Calculated properties

HSE06 run on rutile MgF2 [P42/mnm], Ag on Mg's site (remark: this charge state isn't settled) finished: distance between Ag and its nearest neighbor F in the +1 charge state = 2.03 Å, distance of the Ag atom from the lattice site, charge +1 = 0.00 Å, distance between Ag and its nearest neighbor F in the 0 charge state = 2.03 Å, distance of the Ag atom from the lattice site, charge 0 = 0.01 Å, distance between Ag and its nearest neighbor F in the -1 charge state = 2.22 Å, distance of the Ag atom from the lattice site, charge -1 = 0.02 Å